DFT results

r2SCAN meta-GGA predicts that Y₅Ga₆ (#65) has a calculated energy band gap of 0.00 eV. HSE06 hybrid DFT predicts that Cs₂TaI₄Cl₂ (#12) has a calculated energy band gap of 1.57 eV. r2SCAN meta-GGA predicts that CaY2S4 (Pnma) has a calculated energy band gap of 2.17 eV. GW (G₀W₀@r²SCAN) predicts that CoSn(BO₃)₂ (#148) has a calculated energy band gap of 4.28 eV. HSE06 hybrid DFT gives Cu₂CoF₆ (#12) a calculated energy band gap of 4.22 eV. HSE06 hybrid DFT gives Cu₂PS₅ (#1) a calculated energy band gap of 1.03 eV. HSE06 hybrid DFT predicts that Fr2CuCrS4 (Fddd) has a calculated energy band gap of 0.85 eV. HSE06 hybrid DFT gives LiTlZrCl6 (P-31c) a calculated energy band gap of 3.76 eV.